First-principles data

r²SCAN run on ScHfNi2Sb2 [I-42d] finished: R at λ = 450 nm = 44 %, R at λ = 550 nm = 44 %, R at λ = 633 nm = 41 %, R at λ = 650 nm = 41 %
r²SCAN run on ZrV2P [Cmcm] finished: R at λ = 450 nm = 50 %, R at λ = 550 nm = 53 %, R at λ = 633 nm = 53 %, R at λ = 650 nm = 53 %
r²SCAN run on Eu2PdSi3 [P6/mmm] finished: R at λ = 450 nm = 38 %, R at λ = 550 nm = 40 %, R at λ = 633 nm = 41 %, R at λ = 650 nm = 41 %
r²SCAN run on Y3C2Sb [P63/mmc] finished: R at λ = 450 nm = 37 %, R at λ = 550 nm = 47 %, R at λ = 633 nm = 46 %, R at λ = 650 nm = 44 %
r²SCAN run on BaRhP [Cmce] finished: R at λ = 450 nm = 36 %, R at λ = 550 nm = 38 %, R at λ = 633 nm = 47 %, R at λ = 650 nm = 50 %
r²SCAN run on LaAg3Ti4O12 [Im-3] finished: R at λ = 450 nm = 25 %, R at λ = 550 nm = 27 %, R at λ = 633 nm = 30 %, R at λ = 650 nm = 30 %
r2SCAN+rVV10 run on La4SbP2Se [P2/m] finished: R at λ = 450 nm = 32 %, R at λ = 550 nm = 30 %, R at λ = 633 nm = 30 %, R at λ = 650 nm = 30 %
r²SCAN run on Ta6NbW2 [C2/m] finished: R at λ = 450 nm = 49 %, R at λ = 550 nm = 49 %, R at λ = 633 nm = 51 %, R at λ = 650 nm = 51 %
r²SCAN run on ZrCo2B2 [P21/m] finished: R at λ = 450 nm = 53 %, R at λ = 550 nm = 56 %, R at λ = 633 nm = 57 %, R at λ = 650 nm = 57 %
r²SCAN run on Ni3PdGe4 [Pm] finished: R at λ = 450 nm = 50 %, R at λ = 550 nm = 55 %, R at λ = 633 nm = 56 %, R at λ = 650 nm = 56 %
r²SCAN run on TiIrCuZn [I-4m2] finished: R at λ = 450 nm = 51 %, R at λ = 550 nm = 58 %, R at λ = 633 nm = 56 %, R at λ = 650 nm = 57 %
r²SCAN run on ScPdCuSn [F-43m] finished: R at λ = 450 nm = 39 %, R at λ = 550 nm = 54 %, R at λ = 633 nm = 66 %, R at λ = 650 nm = 66 %
r²SCAN run on La2Zn2Al [Cmmm] finished: R at λ = 450 nm = 60 %, R at λ = 550 nm = 60 %, R at λ = 633 nm = 58 %, R at λ = 650 nm = 59 %
r²SCAN run on Mg3Pt4Ge4 [Immm] finished: R at λ = 450 nm = 53 %, R at λ = 550 nm = 58 %, R at λ = 633 nm = 57 %, R at λ = 650 nm = 57 %
r²SCAN run on Ca3Au3Al [C2/m] finished: R at λ = 450 nm = 55 %, R at λ = 550 nm = 60 %, R at λ = 633 nm = 68 %, R at λ = 650 nm = 69 %
r2SCAN+rVV10 run on Ca3Ag2Zn2Sb4 [P-3m1] finished: R at λ = 450 nm = 53 %, R at λ = 550 nm = 52 %, R at λ = 633 nm = 45 %, R at λ = 650 nm = 44 %
r²SCAN run on SrIr2Zn3 [P6/mmm] finished: R at λ = 450 nm = 45 %, R at λ = 550 nm = 55 %, R at λ = 633 nm = 64 %, R at λ = 650 nm = 66 %
r²SCAN run on MgIn4 [I4/m] finished: R at λ = 450 nm = 90 %, R at λ = 550 nm = 90 %, R at λ = 633 nm = 90 %, R at λ = 650 nm = 90 %
r²SCAN run on Sc2Zn5Ga [Cmcm] finished: R at λ = 450 nm = 43 %, R at λ = 550 nm = 51 %, R at λ = 633 nm = 60 %, R at λ = 650 nm = 62 %
r²SCAN run on ordered Mg0.75Zn0.25Ga [C2/m] finished: R at λ = 450 nm = 78 %, R at λ = 550 nm = 76 %, R at λ = 633 nm = 73 %, R at λ = 650 nm = 73 %
r²SCAN run on Ba2Pd3CuGe4 [P-4m2] finished: R at λ = 450 nm = 36 %, R at λ = 550 nm = 61 %, R at λ = 633 nm = 67 %, R at λ = 650 nm = 67 %
r²SCAN run on Sc2PtSn2 [C2/m] finished: R at λ = 450 nm = 50 %, R at λ = 550 nm = 50 %, R at λ = 633 nm = 50 %, R at λ = 650 nm = 50 %
r²SCAN run on Sc2HfRh3Si3 [Amm2] finished: R at λ = 450 nm = 47 %, R at λ = 550 nm = 46 %, R at λ = 633 nm = 47 %, R at λ = 650 nm = 48 %
r²SCAN run on La2CuZn16 [R3m] finished: R at λ = 450 nm = 68 %, R at λ = 550 nm = 66 %, R at λ = 633 nm = 63 %, R at λ = 650 nm = 63 %